crystal, method, cell parameter a [Å], unit-cell parameter c [Å], crystallographic density Dx [g/cc], avg. NN distance rNN [Å]
hR24-tungsten triboride, r2SCAN meta-GGA, 5.200, 9.386, 9.803, 1.871